Crystal	Case	Method	Remark	Result
amorphous Si4O5N2	reaction Si-N + H2 → Si-H + H-N of one molecule with one Si-N bond, at one 1.71 Å bond picked as typical, with the attacked Si bonded to 1 O and 3 N, and the leaving N to 3 Si at angles of 113° and 119° to the bond	transition-state theory on r²SCAN+rVV10	not checked against measurements; a learned potential made the glass; the attacked bond doesn't fully break; no tunnelling or back reaction	log10 of the pre-exponential factor in s⁻¹ at 900 °C, including the zero-point contribution 10.6
non-crystalline GeS2	reaction Ge-S + NH3 → Ge-NH2 + H-S of one molecule with one Ge-S bond, site selected as typical, Ge–S distance 2.21 Å, first shell of 4 S for the attacked Ge and 2 Ge for the leaving S, Ge–S–Ge = 99°	transition-state theory on r²SCAN+rVV10	not checked against measurements; a learned potential made the glass; no tunnelling or back reaction	log10 of the pre-exponential factor in s⁻¹ at 25 °C, including the zero-point contribution 15.3; log10(k/s⁻¹) at 400 °C, with the molecule already next to the bond 1.1; log10 per-bond rate (s⁻¹, equilibrated with 1 bar of gas, 400 °C) -1.8; log10 of the pre-exponential factor in s⁻¹ at 400 °C, including the zero-point contribution 13.8; log10(k/s⁻¹) at 900 °C, with the molecule already next to the bond 6.1; log10 per-bond rate (s⁻¹, equilibrated with 1 bar of gas, 900 °C) 1.5
hydrogenated a-SiC containing 42 atom % H (Si40C44H60 supercell)	reaction Si-CH3 + CH3OH → Si-OCH3 + CH4 of one molecule with one Si-CH3 bond, for cleavage of one typical Si–C bond of length 1.89 Å, Si center bound to 4 C, departing C bound to 3 H and 1 Si, angles at C of 111°, 111° and 112° to the bond	transition-state theory on r²SCAN+rVV10	not checked against measurements; the glass is a bond-switching model; no tunnelling or back reaction	log10 of the pre-exponential factor in s⁻¹ at 900 °C, including the zero-point contribution 13.7
non-crystalline La2Hf2O7	reaction Hf-O + NH3 → Hf-NH2 + H-O of one molecule with one Hf-O bond, for a representative 2.02 Å bond between the Hf under attack (bound to 6 O) and the leaving-group O (bound to 2 Hf and 1 La, at 104° and 138° to the bond)	transition-state theory on r²SCAN+rVV10	not checked against measurements; a learned potential made the glass; other bonds change too; includes the molecule's move from another atom, where it may react more easily; the attacked bond doesn't fully break; no tunnelling or back reaction	log10 of the pre-exponential factor in s⁻¹ at 25 °C, including the zero-point contribution 15.4; log10 of the pre-exponential factor in s⁻¹ at 400 °C, including the zero-point contribution 14.1; log10 of the pre-exponential factor in s⁻¹ at 900 °C, including the zero-point contribution 13.8
non-crystalline Zn2SiO4	reaction Si-O + CH3OH → Si-OCH3 + H-O of one molecule with one Si-O bond, at one 1.66 Å bond picked for a low transition state and for a low product, with the attacked Si bonded to 4 O, and the leaving O to 1 Si and 2 Zn at angles of 125° and 130° to the bond	transition-state theory on r²SCAN+rVV10	not checked against measurements; a learned potential made the glass; other bonds change too; the highest of 2 saddles; includes the molecule's move from another atom, where it may react more easily; no tunnelling or back reaction	log10 of the pre-exponential factor in s⁻¹ at 25 °C, including the zero-point contribution 13.2
non-crystalline Ta3N5	reaction Ta-N + NH3 → Ta-NH2 + H-N of one molecule with one Ta-N bond, one bond selected for low E_TS, r = 1.97 Å, CN(attacked Ta) = 5 N, CN(leaving N) = 3 Ta, θ(Ta–N–Ta) = 100° and 135° relative to the bond	transition-state theory on r²SCAN+rVV10	not checked against measurements; a learned potential made the glass; other bonds change too; includes the molecule's move from another atom, where it may react more easily; the attacked bond doesn't fully break; no tunnelling or back reaction	log10 of the pre-exponential factor in s⁻¹ at 25 °C, including the zero-point contribution 15.1; log10 of the pre-exponential factor in s⁻¹ at 400 °C, including the zero-point contribution 13.8; log10 of the pre-exponential factor in s⁻¹ at 900 °C, including the zero-point contribution 13.5
amorphous SiOCN with 11% H (modelled as Si40O40N18C10H14)	reaction Si-C + H2S → Si-SH + H-C of one molecule with one Si-C bond, at one 1.88 Å bond picked as typical, with the attacked Si bonded to 2 O, 1 N and 1 C, and the leaving C to 4 Si at angles of 105°, 111° and 122° to the bond	transition-state theory on r²SCAN+rVV10	not checked against measurements; the glass is a bond-switching model; no tunnelling or back reaction	log10 of the pre-exponential factor in s⁻¹ at 900 °C, including the zero-point contribution 12.2
silicon-rich hydrogenated amorphous silicon nitride (SiN:H) with 13% H (modelled as Si52N56H16)	reaction Si-H + NH3 → Si-NH2 + H2 of one molecule with one Si-H bond, at one 1.48 Å bond picked as typical, with the attacked Si bonded to H at 1.48, N at 1.75, N at 1.76 and Si at 2.25 Å, and the leaving H to 1 Si	transition-state theory on r²SCAN+rVV10	not checked against measurements; the glass is a bond-switching model; no tunnelling or back reaction	log10 of the pre-exponential factor in s⁻¹ at 25 °C, including the zero-point contribution 14.4; log10(k/s⁻¹) at 400 °C, with the molecule already next to the bond 0.1; log10 per-bond rate (s⁻¹, equilibrated with 1 bar of gas, 400 °C) -5.1; log10 of the pre-exponential factor in s⁻¹ at 400 °C, including the zero-point contribution 13.0; log10(k/s⁻¹) at 900 °C, with the molecule already next to the bond 5.1; log10 per-bond rate (s⁻¹, equilibrated with 1 bar of gas, 900 °C) -0.9
non-crystalline GeSe	reaction Ge-Ge + HCl → Ge-Cl + H-Ge of one molecule with one Ge-Ge bond, at one representative 2.47 Å bond, attacked Ge coordinated to 2 Se and 2 Ge, leaving Ge coordinated to 2 Se and 2 Ge at 91°, 102° and 151° to that bond	transition-state theory on r²SCAN+rVV10	not checked against measurements; a learned potential made the glass; the highest of 2 saddles; a higher saddle may lie on the way; no tunnelling or back reaction	log10 of the pre-exponential factor in s⁻¹ at 25 °C, including the zero-point contribution 13.1; log10(k/s⁻¹) at 400 °C, with the molecule already next to the bond -2.1; log10 per-bond rate (s⁻¹, equilibrated with 1 bar of gas, 400 °C) -6.0; log10 of the pre-exponential factor in s⁻¹ at 400 °C, including the zero-point contribution 12.7; log10(k/s⁻¹) at 900 °C, with the molecule already next to the bond 4.1; log10 per-bond rate (s⁻¹, equilibrated with 1 bar of gas, 900 °C) -0.7
amorphous SiBCN (hydrogen content 8 at.%, cell composition Si28B24N54C8H10)	reaction B-C + CH3OH → B-OCH3 + H-C of one molecule with one B-C bond, for a single 1.53 Å bond selected for its low transition-state energy, attacked B coordinated by 2 N and 1 C, leaving C by 2 B and 2 Si at 86°, 113° and 129° to that bond	transition-state theory on r²SCAN+rVV10	not checked against measurements; the glass is a bond-switching model; no tunnelling or back reaction	log10 of the pre-exponential factor in s⁻¹ at 25 °C, including the zero-point contribution 13.5; log10 of the pre-exponential factor in s⁻¹ at 400 °C, including the zero-point contribution 12.3; log10 of the pre-exponential factor in s⁻¹ at 900 °C, including the zero-point contribution 11.9
non-crystalline Y2Si2O7	reaction Si-O + HF → Si-F + H-O of one molecule with one Si-O bond, site selected as typical, Si–O distance 1.64 Å, first shell of 4 O for the attacked Si and 2 Si for the leaving O, Si–O–Si = 134°	transition-state theory on r²SCAN+rVV10	not checked against measurements; a learned potential made the glass; other bonds change too; includes the molecule's move from another atom, where it may react more easily; rough, as the saddle's unstable mode wasn't resolved; leaves out any barrier to the bond's final parting; no tunnelling or back reaction	log10 of the pre-exponential factor in s⁻¹ at 25 °C, including the zero-point contribution 12.9; log10 of the pre-exponential factor in s⁻¹ at 400 °C, including the zero-point contribution 13.0; log10 of the pre-exponential factor in s⁻¹ at 900 °C, including the zero-point contribution 13.1
non-crystalline HfSiO4	reaction Hf-O + H2S → Hf-SH + H-O of one molecule with one Hf-O bond, attack at the Hf of one HfO6 unit, 2.06 Å bond taken as typical, leaving O shared by 3 Hf at 111° and 115° to this bond	transition-state theory on r²SCAN+rVV10	not checked against measurements; a learned potential made the glass; other bonds change too; the attacked bond doesn't fully break; no tunnelling or back reaction	log10 of the pre-exponential factor in s⁻¹ at 25 °C, including the zero-point contribution 14.5; log10 of the pre-exponential factor in s⁻¹ at 400 °C, including the zero-point contribution 13.7; log10 of the pre-exponential factor in s⁻¹ at 900 °C, including the zero-point contribution 13.5